DFT results

When HfPt9Ga2 (P4/mmm) is calculated with r2SCAN, the L* (CIELAB colour) is 82, the color coordinate a* is -1, the CIELAB b* (+ yellow, − blue) is -3 and the C* value in CIELAB color space is 3.

We ran r2SCAN on Y2Pt8Sb (Amm2) and found that its L* (CIELAB colour) is 80, its color coordinate a* is 1, its CIELAB b* (+ yellow, − blue) is 5 and its C* value in CIELAB color space is 5.

We ran r2SCAN on PtCuSb4 (P2_1/c) and found that its L* (CIELAB colour) is 82, its color coordinate a* is 2, its CIELAB b* (+ yellow, − blue) is -2 and its C* value in CIELAB color space is 3.

When La2Ni4AlSn3 (P-4m2) is calculated with r2SCAN, the L* (CIELAB colour) is 72, the color coordinate a* is 3, the CIELAB b* (+ yellow, − blue) is 2 and the C* value in CIELAB color space is 3.

We ran r2SCAN on HfZr9Zn2 (P4/mmm) and found that its L* (CIELAB colour) is 81, its color coordinate a* is 0.00, its CIELAB b* (+ yellow, − blue) is 3 and its C* value in CIELAB color space is 3.

When BaCu2Se3 (P2_1/m) is calculated with r2SCAN, the L* (CIELAB colour) is 61, the color coordinate a* is 2, the CIELAB b* (+ yellow, − blue) is 9 and the C* value in CIELAB color space is 9.

We ran r2SCAN on Hf4Zn2CN (P-3m1) and found that its L* (CIELAB colour) is 74, its color coordinate a* is 5, its CIELAB b* (+ yellow, − blue) is 4 and its C* value in CIELAB color space is 6.

We ran r2SCAN on ScZnSb2 (Cm) and found that its L* (CIELAB colour) is 80, its color coordinate a* is -1, its CIELAB b* (+ yellow, − blue) is 3 and its C* value in CIELAB color space is 3.

We ran r2SCAN on Cu10Si3 (P6_3/m) and found that its L* (CIELAB colour) is 83, its color coordinate a* is -2, its CIELAB b* (+ yellow, − blue) is 10 and its C* value in CIELAB color space is 11.

We ran r2SCAN on Sm3Tl5 (Cmcm) and found that its L* (CIELAB colour) is 80, its color coordinate a* is 1, its CIELAB b* (+ yellow, − blue) is 1 and its C* value in CIELAB color space is 1.

We ran r2SCAN on NiPd3 (Pm-3m) and found that its L* (CIELAB colour) is 87, its color coordinate a* is 1, its CIELAB b* (+ yellow, − blue) is 6 and its C* value in CIELAB color space is 6.

We ran r2SCAN on La3Pt2Zn2Si4 (Immm) and found that its L* (CIELAB colour) is 75, its color coordinate a* is -4, its CIELAB b* (+ yellow, − blue) is 0.00 and its C* value in CIELAB color space is 4.

We ran r2SCAN on Y2Rh5ZnGa2 (P4/mbm) and found that its L* (CIELAB colour) is 79, its color coordinate a* is -1, its CIELAB b* (+ yellow, − blue) is 10 and its C* value in CIELAB color space is 10.

When Co4NiRhIr2 (P4/mmm) is calculated with r2SCAN, the L* (CIELAB colour) is 84, the color coordinate a* is 2, the CIELAB b* (+ yellow, − blue) is 2 and the C* value in CIELAB color space is 2.

We ran r2SCAN on Sc4BiSe2 (Cmcm) and found that its L* (CIELAB colour) is 70, its color coordinate a* is 2, its CIELAB b* (+ yellow, − blue) is 12 and its C* value in CIELAB color space is 12.

When ZrCu4 (I4/m) is calculated with r2SCAN, the L* (CIELAB colour) is 78, the color coordinate a* is 2, the CIELAB b* (+ yellow, − blue) is 3 and the C* value in CIELAB color space is 3.

We ran r2SCAN on CoPtGa2 (P4/mmm) and found that its L* (CIELAB colour) is 72, its color coordinate a* is 1, its CIELAB b* (+ yellow, − blue) is -3 and its C* value in CIELAB color space is 3.

We ran r2SCAN on Sr3Pd4Si4 (Immm) and found that its L* (CIELAB colour) is 80, its color coordinate a* is -3, its CIELAB b* (+ yellow, − blue) is 10 and its C* value in CIELAB color space is 11.

When Sc2MgRh (Fm-3m) is calculated with r2SCAN, the L* (CIELAB colour) is 68, the color coordinate a* is 1, the CIELAB b* (+ yellow, − blue) is -5 and the C* value in CIELAB color space is 5.

When Ti6Si2P (P-62m) is calculated with r2SCAN, the L* (CIELAB colour) is 75, the color coordinate a* is 10, the CIELAB b* (+ yellow, − blue) is 3 and the C* value in CIELAB color space is 11.

We ran r2SCAN on Ti2FeCoPt2Al2 (P-4m2) and found that its L* (CIELAB colour) is 75, its color coordinate a* is -2, its CIELAB b* (+ yellow, − blue) is -3 and its C* value in CIELAB color space is 4.

When Ca2AgSi (Fm-3m) is calculated with r2SCAN, the L* (CIELAB colour) is 75, the color coordinate a* is 4, the CIELAB b* (+ yellow, − blue) is -4 and the C* value in CIELAB color space is 6.

We ran r2SCAN on TiNbNi (Fmmm) and found that its L* (CIELAB colour) is 82, its color coordinate a* is 2, its CIELAB b* (+ yellow, − blue) is 5 and its C* value in CIELAB color space is 5.

When CaLa2Se3 (Immm) is calculated with r2SCAN+rVV10, the L* (CIELAB colour) is 48, the color coordinate a* is -5, the CIELAB b* (+ yellow, − blue) is 19 and the C* value in CIELAB color space is 19.

When Ti3Pd4 (R-3) is calculated with r2SCAN, the L* (CIELAB colour) is 76, the color coordinate a* is -2, the CIELAB b* (+ yellow, − blue) is 4 and the C* value in CIELAB color space is 5.

We ran r2SCAN on Y2Mg2Cu15 (R-3m) and found that its L* (CIELAB colour) is 84, its color coordinate a* is 2, its CIELAB b* (+ yellow, − blue) is 6 and its C* value in CIELAB color space is 6.

We ran r2SCAN on La5RuIn (P4/mmm) and found that its L* (CIELAB colour) is 80, its color coordinate a* is 1, its CIELAB b* (+ yellow, − blue) is 1 and its C* value in CIELAB color space is 2.

When BaAu2Al2 (I4/mmm) is calculated with r2SCAN, the L* (CIELAB colour) is 86, the color coordinate a* is -5, the CIELAB b* (+ yellow, − blue) is 17 and the C* value in CIELAB color space is 17.

When Sr2Mg3 (Cmce) is calculated with r2SCAN, the L* (CIELAB colour) is 87, the color coordinate a* is 1, the CIELAB b* (+ yellow, − blue) is 8 and the C* value in CIELAB color space is 8.

We ran r2SCAN on Sc6Sb2TeSe3 (C2/m) and found that its L* (CIELAB colour) is 62, its color coordinate a* is 2, its CIELAB b* (+ yellow, − blue) is -4 and its C* value in CIELAB color space is 4.

When SrLaAl4 (F-43m) is calculated with r2SCAN, the L* (CIELAB colour) is 83, the color coordinate a* is -4, the CIELAB b* (+ yellow, − blue) is 5 and the C* value in CIELAB color space is 7.

When LaMg2Au2Ge2 (R-3m) is calculated with r2SCAN, the L* (CIELAB colour) is 75, the color coordinate a* is -1, the CIELAB b* (+ yellow, − blue) is -3 and the C* value in CIELAB color space is 3.